{"compound": "gaseous MoCl(PMe3)", "system": "name: chloro(trimethylphosphine)molybdenum", "method": "B2GP-PLYP-D3(BJ)//ωB97X-D3(BJ)", "remark": "not checked against measurements; spin-contaminated; an electronic state is unsure", "vertical first electron affinity [eV]": 0.12, "EA (adiabatic) [eV]": 0.16, "vertical detachment energy of the anion [eV]": 0.21}
{"compound": "Ni_i in CDO (SiCOH), CH3/Si = 2/3", "system": "charge state q = 0, lowest-energy site per supercell, averaged over supercells", "method": "HSE06 on r2SCAN geometries", "remark": "not checked against measurements; the glass is a bond-switching model", "solution energy with a gas-phase Ni atom as reference [eV]": -0.82}